DFT results

We ran r2SCAN+rVV10 with HSE06 band edges on Si_In in ZB indium phosphide (dopant-favourable growth limit, (Δμ_Si, Δμ_In) = (0, -0.36) eV with respect to the elements) (remark: not checked against measurements) and found that its formation energy in the +1 charge state with the Fermi level at the valence band maximum is -0.58 eV and its E_form (E_F at midgap) is 0.13 eV.

We ran r2SCAN with HSE06 band edges on Ta_Al in ordered Sc0.125Al0.875N (space group Cm, monoclinic) (ordered alloy, lattice site 2a, coordination shell N ×4 at avg. 1.91 Å, best-case growth for forming this defect, Δμ(Ta) = -0.43 eV, Δμ(Al) = -0.35 eV w.r.t. the pure elements) (remark: the host itself is unstable; the chemical potentials are unsure; the defect may not keep this charge in a larger cell; an unsure finite-size correction; not checked against measurements) and found that its formation energy in the -3 charge state with the Fermi level at the valence band maximum is 19.58 eV.

We ran r2SCAN with HSE06 band edges on Er_Ga in CuAu-ordered Ga0.5Al0.5As (space group P-4m2, tetragonal) (atomically ordered alloy, growth limit most favourable to defect formation, erbium and gallium chemical potentials of -2.62 and 0 eV, respectively, measured from the elements) (remark: the defect may not keep this charge in a larger cell; the guest's 4f shell is frozen; not checked against measurements) and found that its formation energy in the -1 charge state with the Fermi level at the valence band maximum is 4.45 eV.

When Ru_Ge in alpha-quartz germanium dioxide (space group P3121, trigonal) (dopant-favourable growth limit, (Δμ_Ru, Δμ_Ge) = (0, -1.69) eV with respect to the elements) is calculated with r2SCAN with HSE06 band edges (remark: an unsure finite-size correction; not checked against measurements), the formation energy in the -3 charge state with the Fermi level at the valence band maximum is 18.61 eV.